Simulation summary

We ran r2SCAN+rVV10 on Zr3TeCl7 [P3m1, No. 156] and found that its cell volume per atom is 28 Å3/atom.

We ran DD-RSH-CAM on Sn_i in 1T-SnS2 (remark: further charges may be stable) and found that its (+4/+2) defect level above the top of the valence band is 1.27 eV, its (+4/+2) defect level below the bottom of the conduction band is 1.42 eV, its (+2/0) defect level above the top of the valence band is 2.23 eV and its (+2/0) defect level below the bottom of the conduction band is 0.47 eV.

When the (010) face of Sb2TeSe5 [Cmcm, No. 63] (terminated by 2 Se, with 2 Se and 2 Sb beneath) is calculated with r2SCAN+rVV10, the E_vac − EF is 5.2 eV.

When the (100) face of FeB-type LaSi (La-terminated, with Si beneath) is calculated with r²SCAN, the direction-averaged surface stress (tensile positive) is 1.5 N/m.

When the (100) face of barium copper vanadium oxide BaCuV2O7 [Pnma, No. 62] (Ba-terminated, with 2 O beneath, from the bulk band edges) is calculated with HSE, the ionization energy is 5.7 eV.

We ran r2SCAN with HSE06 band edges on F_O in barium strontium oxide BaSr2O3 [Immm, No. 71] (2d site at (0.5, 0, 0.5), at the chemical potential limit giving the lowest defect formation energy) and found that its defect formation energy ΔHD,q (q = +1, EF = EV) is -2.91 eV and its defect formation energy ΔHD,q (q = 0, EF = EV) is 1.01 eV.

When the (021) surface of Ca2Ta2O7 [C2/m] (ending in O over O, from the bulk band edges) is calculated with r²SCAN, the ionization energy is 8.0 eV.

When V_Be (q = 0) in beryllium phosphide BeP2 [C2/c, No. 15] (8f site at (0.08, 0.19, 0.08), Be-rich conditions) is calculated with r²SCAN, the energy of formation is 3.2 eV.

We ran r2SCAN with HSE06 band edges on La_Sr in strontium zinc tungsten oxide Sr2ZnWO6 [P2_1/c, No. 14] (defect formation energy minimized over growth conditions) (remark: further charges may be stable; The perfect crystal gains by a distortion that a defect or a carrier set off in another calculation, so it is probably unstable at 0 K, and these numbers are for the undistorted form) and found that its defect formation enthalpy with the Fermi energy at midgap is -0.94 eV.

When a random solid solution of Zn0.25Cd0.75Te [P6_3mc, No. 186] is calculated with r2SCAN+rVV10, the cell volume per atom is 33 Å3/atom.

We ran r2SCAN with HSE06 band edges on Li_i in AuOF [R-3, No. 148] (equilibrated with the crystal's decomposition phases) (remark: further charges may be stable) and found that its defect formation energy ΔHD,q (q = +1, EF = EV) is -0.89 eV.

When I on Se's site in RhSbSe [P213] is calculated with DD-RSH-CAM (remark: further charges may be stable), the (+1/0) defect level above the top of the valence band is 0.96 eV and the (+1/0) defect level below the bottom of the conduction band is 0.05 eV.